| formula | system | functional | remark | result |
|---|---|---|---|---|
| otherwise H-terminated Si(110) | band of the bend of SiH bonded to three Si (4 modes per cell) at the reacting site before the step SiH3Cl(g) → SiH3* + Cl* (at two bonded surface atoms (bare Si and bare Si)), 1.3 nm² cell | PBEsol | - | harmonic band position averaged over modes with intensities as weights 592 1/cm |
| alpha-quartz silica | C_Si–N_O center, charge -1, C1 symmetry, local vibrational mode: the highest of 4, shared by the defect's C and N | r²SCAN | its lab check passed, but had no case like this; the structure may be metastable in r2SCAN | vibrational frequency in the harmonic approximation 1450 1/cm; harmonic LVM frequency (defect nitrogen as ¹⁵N instead of ¹⁴N) 1422 1/cm; harmonic frequency with ¹³C substituted for ¹²C at the defect C atom 1434 1/cm |